According to rev-vdW-DF2, CH3I adsorbed on Mo(111) (remark: this method missed its lab check on binding energies) has a Gibbs adsorption energy within the harmonic approximation at 200 °C and 10 Pa of -0.06 eV, a Gibbs adsorption energy within the harmonic approximation at 300 °C and 10 Pa of 0.16 eV and a Gibbs adsorption energy within the harmonic approximation at 400 °C and 10 Pa of 0.37 eV.
At the optB88-vdW//rev-vdW-DF2 level, Ru(chd)(CO)3 adsorbed on Ru/Si-terminated CsCl-type RuSi(110) (chd: 1,3-cyclohexadiene) (remark: the same calculation in rev-vdW-DF2 missed its lab check on binding energies) shows a Gibbs adsorption energy within the harmonic approximation at 200 °C and 10 Pa of 0.60 eV, a Gibbs adsorption energy within the harmonic approximation at 300 °C and 10 Pa of 0.88 eV and a Gibbs adsorption energy within the harmonic approximation at 400 °C and 10 Pa of 1.15 eV.
At the optB88-vdW//rev-vdW-DF2 level, N(CH₃)₃ adsorbed on the Al/Co termination of CoAl(110) (remark: the same calculation in rev-vdW-DF2 missed its lab check on binding energies) shows a Gibbs adsorption energy within the harmonic approximation at 200 °C and 10 Pa of 0.26 eV, a Gibbs adsorption energy within the harmonic approximation at 300 °C and 10 Pa of 0.50 eV and a Gibbs adsorption energy within the harmonic approximation at 400 °C and 10 Pa of 0.75 eV.
According to RPBE//rev-vdW-DF2, Al(N(CH3)2)2Cl adsorbed on Al/Ir-terminated IrAl(110) (remark: the same calculation in rev-vdW-DF2 missed its lab check on binding energies) has a Gibbs adsorption energy within the harmonic approximation at 200 °C and 10 Pa of 0.27 eV, a Gibbs adsorption energy within the harmonic approximation at 300 °C and 10 Pa of 0.59 eV and a Gibbs adsorption energy within the harmonic approximation at 400 °C and 10 Pa of 0.91 eV.
At the optB88-vdW//rev-vdW-DF2 level, atomic Br adsorbed on Mo/N-terminated β-Mo2N(001) (remark: the same calculation in rev-vdW-DF2 missed its lab check on binding energies) shows a Gibbs adsorption energy within the harmonic approximation at 200 °C and 10 Pa of -3.00 eV, a Gibbs adsorption energy within the harmonic approximation at 300 °C and 10 Pa of -2.80 eV and a Gibbs adsorption energy within the harmonic approximation at 400 °C and 10 Pa of -2.60 eV.
According to rev-vdW-DF2, SiH₃I on the Si-terminated (101̄2) surface of NbSi₂ (remark: this method missed its lab check on binding energies; some starts fell apart, so it may be short-lived) has a Gibbs adsorption energy within the harmonic approximation at 200 °C and 10 Pa of 0.65 eV, a Gibbs adsorption energy within the harmonic approximation at 300 °C and 10 Pa of 0.88 eV and a Gibbs adsorption energy within the harmonic approximation at 400 °C and 10 Pa of 1.10 eV.
At the r2SCAN+rVV10//rev-vdW-DF2 level, SiH2F2 adsorbed on Si-terminated MnP-type RhSi(011) (axes b < a < c) (remark: the same calculation in rev-vdW-DF2 missed its lab check on binding energies; some starts fell apart, so it may be short-lived) shows a Gibbs adsorption energy within the harmonic approximation at 200 °C and 10 Pa of 0.50 eV, a Gibbs adsorption energy within the harmonic approximation at 300 °C and 10 Pa of 0.74 eV and a Gibbs adsorption energy within the harmonic approximation at 400 °C and 10 Pa of 0.98 eV.
At the rev-vdW-DF2 level, IrCp(CO)2 adsorbed on Ir(111) (remark: this method missed its lab check on binding energies) shows a Gibbs adsorption energy within the harmonic approximation at 200 °C and 10 Pa of -2.08 eV, a Gibbs adsorption energy within the harmonic approximation at 300 °C and 10 Pa of -1.77 eV and a Gibbs adsorption energy within the harmonic approximation at 400 °C and 10 Pa of -1.46 eV.
At the optB88-vdW//rev-vdW-DF2 level, SiI3CH3 adsorbed on Si-terminated ZrSi2(021) (axes c < a < b) (remark: the same calculation in rev-vdW-DF2 missed its lab check on binding energies) shows a Gibbs adsorption energy within the harmonic approximation at 200 °C and 10 Pa of 0.47 eV, a Gibbs adsorption energy within the harmonic approximation at 300 °C and 10 Pa of 0.74 eV and a Gibbs adsorption energy within the harmonic approximation at 400 °C and 10 Pa of 1.00 eV.
According to r2SCAN+rVV10//rev-vdW-DF2, CH3C(CH2)NH2 adsorbed on Al-terminated θ-CuAl2(001) (remark: the same calculation in rev-vdW-DF2 missed its lab check on binding energies) has a Gibbs adsorption energy within the harmonic approximation at 200 °C and 10 Pa of -0.65 eV, a Gibbs adsorption energy within the harmonic approximation at 300 °C and 10 Pa of -0.36 eV and a Gibbs adsorption energy within the harmonic approximation at 400 °C and 10 Pa of -0.06 eV.
According to RPBE//rev-vdW-DF2, SiH₃CH₃ adsorbed on the Co/Si termination of CoSi(100) (remark: the same calculation in rev-vdW-DF2 missed its lab check on binding energies) has a Gibbs adsorption energy within the harmonic approximation at 200 °C and 10 Pa of 0.68 eV, a Gibbs adsorption energy within the harmonic approximation at 300 °C and 10 Pa of 0.92 eV and a Gibbs adsorption energy within the harmonic approximation at 400 °C and 10 Pa of 1.17 eV.
At the rev-vdW-DF2 level, Ru(0001) with adsorbed CH₂CHCHO (remark: this method missed its lab check on binding energies) shows a Gibbs adsorption energy within the harmonic approximation at 200 °C and 10 Pa of -1.09 eV, a Gibbs adsorption energy within the harmonic approximation at 300 °C and 10 Pa of -0.81 eV and a Gibbs adsorption energy within the harmonic approximation at 400 °C and 10 Pa of -0.53 eV.
According to optB88-vdW//rev-vdW-DF2, Rh(111) with adsorbed AlH₃ (remark: the same calculation in rev-vdW-DF2 missed its lab check on binding energies) has a Gibbs adsorption energy within the harmonic approximation at 200 °C and 10 Pa of -2.41 eV, a Gibbs adsorption energy within the harmonic approximation at 300 °C and 10 Pa of -2.18 eV and a Gibbs adsorption energy within the harmonic approximation at 400 °C and 10 Pa of -1.95 eV.
According to r2SCAN+rVV10//rev-vdW-DF2, SiF2 adsorbed on Si-terminated CoSi2(111) (remark: the same calculation in rev-vdW-DF2 missed its lab check on binding energies) has a Gibbs adsorption energy within the harmonic approximation at 200 °C and 10 Pa of -1.27 eV, a Gibbs adsorption energy within the harmonic approximation at 300 °C and 10 Pa of -1.02 eV and a Gibbs adsorption energy within the harmonic approximation at 400 °C and 10 Pa of -0.77 eV.
According to optB88-vdW//rev-vdW-DF2, Cu(111) with adsorbed CH₃Cl (remark: the same calculation in rev-vdW-DF2 missed its lab check on binding energies) has a Gibbs adsorption energy within the harmonic approximation at 200 °C and 10 Pa of 0.66 eV, a Gibbs adsorption energy within the harmonic approximation at 300 °C and 10 Pa of 0.86 eV and a Gibbs adsorption energy within the harmonic approximation at 400 °C and 10 Pa of 1.06 eV.
According to RPBE//rev-vdW-DF2, HN(CH₃)₂ adsorbed on Ni-terminated δ-Ni₂Si(100) (axes b < a < c) (remark: the same calculation in rev-vdW-DF2 missed its lab check on binding energies) has a Gibbs adsorption energy within the harmonic approximation at 200 °C and 10 Pa of 0.52 eV, a Gibbs adsorption energy within the harmonic approximation at 300 °C and 10 Pa of 0.77 eV and a Gibbs adsorption energy within the harmonic approximation at 400 °C and 10 Pa of 1.02 eV.
At the optB88-vdW//rev-vdW-DF2 level, CH₂NH adsorbed on the Al/Rh termination of RhAl(110) (remark: the same calculation in rev-vdW-DF2 missed its lab check on binding energies) shows a Gibbs adsorption energy within the harmonic approximation at 200 °C and 10 Pa of 0.01 eV, a Gibbs adsorption energy within the harmonic approximation at 300 °C and 10 Pa of 0.28 eV and a Gibbs adsorption energy within the harmonic approximation at 400 °C and 10 Pa of 0.55 eV.
According to optB88-vdW//rev-vdW-DF2, W(110) with adsorbed SiH₃CH₃ (remark: the same calculation in rev-vdW-DF2 missed its lab check on binding energies) has a Gibbs adsorption energy within the harmonic approximation at 200 °C and 10 Pa of -1.44 eV, a Gibbs adsorption energy within the harmonic approximation at 300 °C and 10 Pa of -1.19 eV and a Gibbs adsorption energy within the harmonic approximation at 400 °C and 10 Pa of -0.94 eV.
According to r2SCAN+rVV10//rev-vdW-DF2, HBr on the Al-terminated (110) surface of Al₃Ta (remark: the same calculation in rev-vdW-DF2 missed its lab check on binding energies) has a Gibbs adsorption energy within the harmonic approximation at 200 °C and 10 Pa of 0.68 eV, a Gibbs adsorption energy within the harmonic approximation at 300 °C and 10 Pa of 0.88 eV and a Gibbs adsorption energy within the harmonic approximation at 400 °C and 10 Pa of 1.07 eV.
According to rev-vdW-DF2, SiCl₂ adsorbed on tetragonal MoSi₂(110) with mixed Mo/Si termination (remark: this method missed its lab check on binding energies) has a Gibbs adsorption energy within the harmonic approximation at 200 °C and 10 Pa of -1.09 eV, a Gibbs adsorption energy within the harmonic approximation at 300 °C and 10 Pa of -0.84 eV and a Gibbs adsorption energy within the harmonic approximation at 400 °C and 10 Pa of -0.59 eV.
According to r2SCAN+rVV10//rev-vdW-DF2, WOCl₃ adsorbed on Si-terminated t-WSi₂(112) (remark: the same calculation in rev-vdW-DF2 missed its lab check on binding energies; the surface itself rearranges; some starts fell apart, so it may be short-lived) has a Gibbs adsorption energy within the harmonic approximation at 200 °C and 10 Pa of -1.73 eV, a Gibbs adsorption energy within the harmonic approximation at 300 °C and 10 Pa of -1.41 eV and a Gibbs adsorption energy within the harmonic approximation at 400 °C and 10 Pa of -1.10 eV.
According to rev-vdW-DF2, HCHO on the Al-terminated (100) surface of RuAl (remark: this method missed its lab check on binding energies) has a Gibbs adsorption energy within the harmonic approximation at 200 °C and 10 Pa of -0.64 eV, a Gibbs adsorption energy within the harmonic approximation at 300 °C and 10 Pa of -0.38 eV and a Gibbs adsorption energy within the harmonic approximation at 400 °C and 10 Pa of -0.14 eV.
At the optB88-vdW//rev-vdW-DF2 level, the adsorbed CH₃CHCH₂ species on the N-terminated (101̄1) facet of ε-phase TaN (remark: the same calculation in rev-vdW-DF2 missed its lab check on binding energies) shows a Gibbs adsorption energy within the harmonic approximation at 200 °C and 10 Pa of -0.70 eV, a Gibbs adsorption energy within the harmonic approximation at 300 °C and 10 Pa of -0.41 eV and a Gibbs adsorption energy within the harmonic approximation at 400 °C and 10 Pa of -0.14 eV.
According to r2SCAN+rVV10//rev-vdW-DF2, the Br adatom on Si-terminated HfSi(210) (lattice parameters b < c < a) (remark: the same calculation in rev-vdW-DF2 missed its lab check on binding energies) has a Gibbs adsorption energy within the harmonic approximation at 200 °C and 10 Pa of -2.62 eV, a Gibbs adsorption energy within the harmonic approximation at 300 °C and 10 Pa of -2.42 eV and a Gibbs adsorption energy within the harmonic approximation at 400 °C and 10 Pa of -2.22 eV.
According to optB88-vdW//rev-vdW-DF2, CH2NH adsorbed on N/Ti-terminated TiN(100) (remark: the same calculation in rev-vdW-DF2 missed its lab check on binding energies) has a Gibbs adsorption energy within the harmonic approximation at 200 °C and 10 Pa of 0.12 eV, a Gibbs adsorption energy within the harmonic approximation at 300 °C and 10 Pa of 0.36 eV and a Gibbs adsorption energy within the harmonic approximation at 400 °C and 10 Pa of 0.59 eV.
At the rev-vdW-DF2 level, a TiF₄ adsorbate on γ-phase TiAl(110) with Al termination (remark: this method missed its lab check on binding energies) shows a Gibbs adsorption energy within the harmonic approximation at 200 °C and 10 Pa of -1.14 eV, a Gibbs adsorption energy within the harmonic approximation at 300 °C and 10 Pa of -0.87 eV and a Gibbs adsorption energy within the harmonic approximation at 400 °C and 10 Pa of -0.59 eV.
At the r2SCAN+rVV10//rev-vdW-DF2 level, cyclo[CH(SiCl₃)CHCHCHCH]* on Si-terminated TaSi₂(101̄2) (remark: the same calculation in rev-vdW-DF2 missed its lab check on binding energies) shows a Gibbs adsorption energy within the harmonic approximation at 200 °C and 10 Pa of 0.03 eV, a Gibbs adsorption energy within the harmonic approximation at 300 °C and 10 Pa of 0.34 eV and a Gibbs adsorption energy within the harmonic approximation at 400 °C and 10 Pa of 0.64 eV.
According to r2SCAN+rVV10//rev-vdW-DF2, SiF2 adsorbed on Ni/Si-terminated NiSi(010) (axes b < a < c) (remark: the same calculation in rev-vdW-DF2 missed its lab check on binding energies; some starts fell apart, so it may be short-lived) has a Gibbs adsorption energy within the harmonic approximation at 200 °C and 10 Pa of -1.41 eV, a Gibbs adsorption energy within the harmonic approximation at 300 °C and 10 Pa of -1.15 eV and a Gibbs adsorption energy within the harmonic approximation at 400 °C and 10 Pa of -0.90 eV.
According to optB88-vdW//rev-vdW-DF2, BH2N(C(CH3)(NCH(CH3)2))(CH(CH3)2) adsorbed on Co(0001) (remark: the same calculation in rev-vdW-DF2 missed its lab check on binding energies) has a Gibbs adsorption energy within the harmonic approximation at 200 °C and 10 Pa of -0.71 eV, a Gibbs adsorption energy within the harmonic approximation at 300 °C and 10 Pa of -0.37 eV and a Gibbs adsorption energy within the harmonic approximation at 400 °C and 10 Pa of -0.04 eV.
According to optB88-vdW//rev-vdW-DF2, surface-bound SiF₂I₂ on IrSi (011) in the b < a < c axis setting, Si-terminated (remark: the same calculation in rev-vdW-DF2 missed its lab check on binding energies) has a Gibbs adsorption energy within the harmonic approximation at 200 °C and 10 Pa of 0.58 eV, a Gibbs adsorption energy within the harmonic approximation at 300 °C and 10 Pa of 0.84 eV and a Gibbs adsorption energy within the harmonic approximation at 400 °C and 10 Pa of 1.09 eV.
At the rev-vdW-DF2 level, MoOBr₄ on the Si-terminated (110) surface of Mo₃Si (remark: this method missed its lab check on binding energies) shows a Gibbs adsorption energy within the harmonic approximation at 200 °C and 10 Pa of -2.36 eV, a Gibbs adsorption energy within the harmonic approximation at 300 °C and 10 Pa of -2.08 eV and a Gibbs adsorption energy within the harmonic approximation at 400 °C and 10 Pa of -1.79 eV.
At the optB88-vdW//rev-vdW-DF2 level, Ti(CH3CH(CH3)O)4 adsorbed on Si-terminated C54-TiSi2(111) (remark: the same calculation in rev-vdW-DF2 missed its lab check on binding energies) shows a Gibbs adsorption energy within the harmonic approximation at 200 °C and 10 Pa of -0.34 eV, a Gibbs adsorption energy within the harmonic approximation at 300 °C and 10 Pa of 0.01 eV and a Gibbs adsorption energy within the harmonic approximation at 400 °C and 10 Pa of 0.36 eV.